Simulation summary

| formula | system | theory | remark | result |
|---|---|---|---|---|
| the transition state of the gas-phase reaction Zr(N(CH3)2)4 + SiH(NH2)3 → ZrH(N(CH3)2)3 + Si(NH2)3(N(CH3)2) | singlet path; second reactant: a molecular model of a hydride on nitride; surface modeled: silicon nitride | ωB97X-D3(BJ) | another of the model's groups binds in the highest saddle, which may lie too low | imaginary frequency ν‡ (absolute value) 80 cm⁻¹; Zr–N bond length (additional bond between the reactants) 2.42 Å; bond order (Mayer) of the additional Zr···N bonding interaction between the reactants 0.36; Zr–Si bond length (additional bond between the reactants) 2.88 Å; bond order (Mayer) of the additional Zr···Si bonding interaction between the reactants 0.24; Hirshfeld partial charge summed over the first reactant's atoms 0.02 e |
| transition state of the gas-phase abstraction Ir(EtCp)(cod) + CH3 → Ir(cyclo[CH2CH2CHCHCH2CHCHCH])(EtCp) + CH4 | doublet path; cod: 1,5-cyclooctadiene | ωB97X-D3(BJ) | - | imaginary frequency ν‡ (absolute value) 1598 cm⁻¹; Hirshfeld partial charge summed over the first reactant's atoms 0.04 e; fragment spin population of reactant 1 0.46 |
| transition state for conversion of SiH(CH3)3 and N2H4 into Si(CH3)3(NHNH2) and H2 by homogeneous vapor-phase protonolysis | reaction path with 2S+1 = 1 | ωB97X-D3(BJ) | - | imaginary frequency ν‡ (absolute value) 1062 cm⁻¹; Si–H bond length (additional bond between the reactants) 2.04 Å; bond order (Mayer) of the additional Si···H bonding interaction between the reactants 0.17; Hirshfeld partial charge summed over the first reactant's atoms -0.18 e |
| transition state of the gas-phase oxidative addition Ru(PhEt) + HI → RuH(PhEt)I | triplet path; PhEt: ethylbenzene | ωB97X-D3(BJ) | - | imaginary frequency ν‡ (absolute value) 581 cm⁻¹; Hirshfeld partial charge summed over the first reactant's atoms -0.12 e; fragment spin population of reactant 1 1.80 |
| transition state of the gas-phase ligand exchange Pt(MeCp)(CH3)3 + BCl3 → Pt(MeCp)(CH3)2Cl + BCl2CH3 | reaction path with 2S+1 = 1 | ωB97X-D3(BJ) | - | imaginary frequency ν‡ (absolute value) 116 cm⁻¹; Hirshfeld partial charge summed over the first reactant's atoms 0.56 e |
| transition state of the gas-phase reaction MoOCl4 + Si(NH2)(OSiH3)3 → Mo(NHSi(OSiH3)3)(OH)Cl4 | singlet path; second reactant: a molecular model of an amino group on oxide; surface modeled: silicon oxynitride | ωB97X-V | - | imaginary frequency ν‡ (absolute value) 1039 cm⁻¹; Hirshfeld partial charge summed over the first reactant's atoms 0.07 e |
| the transition state of the gas-phase addition MoOF4 + BH3 → MoH(BH2O)F4 | singlet path, step 2 of 2 | ωB97X-D3(BJ) | - | imaginary frequency ν‡ (absolute value) 147 cm⁻¹; Hirshfeld partial charge summed over the first reactant's atoms -0.11 e |
| the transition state of the gas-phase oxygen transfer Ru(C2H5)Cp(CO) + N2O → RuO(C2H5)Cp(CO) + N2 | triplet path, step 1 of 2 | ωB97X-D3(BJ) | - | imaginary frequency ν‡ (absolute value) 921 cm⁻¹; Hirshfeld partial charge summed over the first reactant's atoms 0.13 e; fragment spin population of reactant 1 1.59 |
| transition state of the gas-phase reaction Si(OCH3)3(CH2CH2CH3) + Si(OH)3(Si(OH)3) → Si(OCH3)2(Si(OH)3)(CH2CH2CH3) + Si(OH)3(OCH3) | singlet path; second reactant: a molecular model of an oxygen vacancy, which is an Si-Si bond; surface modeled: silica | ωB97X-D3(BJ) | - | imaginary frequency ν‡ (absolute value) 141 cm⁻¹; interatomic distance of the additional Si···Si contact between the reactants 3.00 Å; Mayer BO of the additional intermolecular Si-Si bond between the reactants 0.14; Hirshfeld partial charge summed over the first reactant's atoms 0.22 e |
| the transition state of the gas-phase ligand exchange SiCl(CH3)3 + AlCl3 → SiCl2(CH3)2 + Al(CH3)Cl2 | singlet path | ωB97X-D3(BJ) | - | imaginary frequency ν‡ (absolute value) 228 cm⁻¹; Hirshfeld partial charge summed over the first reactant's atoms 0.14 e |
| TS of the addition channel leading to MoO(NH2NH)(OH)F2 in the gas-phase reaction of MoO2F2 with N2H4 | reaction path with 2S+1 = 1 | ωB97X-D3(BJ) | - | imaginary frequency ν‡ (absolute value) 1486 cm⁻¹; Hirshfeld partial charge summed over the first reactant's atoms -0.18 e |
| transition state of the gas-phase reaction HfCpCl3 + Si(OH)(OSiH3)3 → Hf(OSi(OSiH3)3)CpCl2 + HCl | singlet path; second reactant: a molecular model of a lone silanol; surface modeled: silica | ωB97X-D3(BJ) | - | imaginary frequency ν‡ (absolute value) 294 cm⁻¹; Hirshfeld partial charge summed over the first reactant's atoms 0.17 e |
| transition state for gas-phase oxidative addition of SiH2Cl2 to RhCl(CO) to give Rh(SiH2Cl)Cl2(CO) | singlet channel, step 2 out of 2 | ωB97X-D3(BJ) | - | imaginary frequency ν‡ (absolute value) 135 cm⁻¹; Rh–Cl bond length (additional bond between the reactants) 2.57 Å; bond order (Mayer) of the additional Rh···Cl bonding interaction between the reactants 0.31; Hirshfeld partial charge summed over the first reactant's atoms 0.02 e |
| TS of the addition channel leading to RuH(O)3(OH) in the gas-phase reaction of RuO4 with H2 | reaction path with 2S+1 = 1 | ωB97X-D3(BJ) | - | imaginary frequency ν‡ (absolute value) 2150 cm⁻¹; Ru–H bond length (additional bond between the reactants) 1.90 Å; bond order (Mayer) of the additional Ru···H bonding interaction between the reactants 0.20; Hirshfeld partial charge summed over the first reactant's atoms -0.01 e |
| gas-phase insertion transition state [SiH2Cl2···SiF2]‡ leading to SiHCl2SiHF2 | reaction path with 2S+1 = 1 | ωB97X-D3(BJ) | - | imaginary frequency ν‡ (absolute value) 418 cm⁻¹; Hirshfeld partial charge summed over the first reactant's atoms -0.03 e |
| transition state of the gas-phase reaction RuO4 + Si(OH)(NH2)3 → RuO3(OSi(NH2)3)(OH) | singlet path; second reactant: a molecular model of a silanol on nitride; surface modeled: silicon nitride | ωB97X-D3(BJ) | - | imaginary frequency ν‡ (absolute value) 1099 cm⁻¹; Hirshfeld partial charge summed over the first reactant's atoms 0.09 e |
| gas-phase protolysis transition state [MoF6···(CH3)2NNH2]‡ leading to Mo(CH3N(CH3)NH)F5 + HF | reaction path with 2S+1 = 1 | ωB97X-D3(BJ) | - | imaginary frequency ν‡ (absolute value) 859 cm⁻¹; Hirshfeld partial charge summed over the first reactant's atoms -0.45 e |
| HF + cyclo-(OSiH2OSiH2) → HOSiH2OSiH2F transition state (gas phase) | singlet path; second reactant: a molecular model of a siloxane ring of two Si; surface modeled: silica | ωB97X-D3(BJ) | - | imaginary frequency ν‡ (absolute value) 822 cm⁻¹; Hirshfeld partial charge summed over the first reactant's atoms -0.03 e |
| TS(PtCl2(CO)2 + Si2H6 → Pt(SiH3)Cl(CO)2 + SiH3Cl, gas-phase silylation) | singlet channel, step 2 out of 2 | ωB97X-D3(BJ) | - | imaginary frequency ν‡ (absolute value) 218 cm⁻¹; Pt–Si bond length (additional bond between the reactants) 2.58 Å; bond order (Mayer) of the additional Pt···Si bonding interaction between the reactants 0.47; Hirshfeld partial charge summed over the first reactant's atoms 0.05 e |
| first-order saddle point along the gas-phase abstraction path from InF3 + CH3 to InF2 + CH3F | on the S = 1/2 spin surface | ωB97X-D3(BJ) | - | imaginary frequency ν‡ (absolute value) 801 cm⁻¹; In–C bond length (additional bond between the reactants) 3.95 Å; bond order (Mayer) of the additional In···C bonding interaction between the reactants 0.31; Hirshfeld partial charge summed over the first reactant's atoms -0.16 e; fragment spin population of reactant 1 0.46 |
| transition state for the gas-phase ligand-exchange reaction NbF5 + BCl3 → NbClF4 + BCl2F | reaction path with 2S+1 = 1 | ωB97X-D3(BJ) | - | imaginary frequency ν‡ (absolute value) 225 cm⁻¹; Hirshfeld partial charge summed over the first reactant's atoms -0.04 e |
| transition state of the gas-phase reaction Ru(EtCp)(dmpd) + Si(OH)4 → Ru(OSi(OH)3)(EtCp) + Hdmpd | singlet path; second reactant: a molecular model of a silanol, in a model with no Si-H; surface modeled: silica; Hdmpd: 2,4-dimethyl-1,3-pentadiene, dmpd: 2,4-dimethylpentadienyl | ωB97X-D3(BJ) | - | imaginary frequency ν‡ (absolute value) 1396 cm⁻¹; Hirshfeld partial charge summed over the first reactant's atoms 0.19 e |
| transition state for the gas-phase ligand-exchange reaction Al(CH3)2Cl + SiH2Cl2 → Al(CH3)Cl2 + SiH2ClCH3 | reaction path with 2S+1 = 1 | ωB97X-D3(BJ) | - | imaginary frequency ν‡ (absolute value) 190 cm⁻¹; Al–Si bond length (additional bond between the reactants) 2.80 Å; bond order (Mayer) of the additional Al···Si bonding interaction between the reactants 0.16; Hirshfeld partial charge summed over the first reactant's atoms 0.05 e |
| transition state of the gas-phase silylation Ir(C2H4)2Cp + SiH4 → Ir(C2H4)2(SiH3) + CpH | singlet channel, step 1 out of 2 | ωB97X-D3(BJ) | - | imaginary frequency ν‡ (absolute value) 180 cm⁻¹; Hirshfeld partial charge summed over the first reactant's atoms 0.02 e |